r²SCAN gives RbLaW2O8 [C2/m] (at 600 K) a lattice thermal conductivity κL of 1.4 W m⁻¹ K⁻¹, a lattice thermal conductivity without isotope scattering of 1.4 W m⁻¹ K⁻¹, a κL at 100 nm grain size of 1.2 W m⁻¹ K⁻¹, a thermal diffusivity of the lattice of 0.53 mm²/s, a ρc_v of 2.59 MJ/(m³ K) and a heat-capacity-weighted anharmonic linewidth (% of frequency) of 5.2.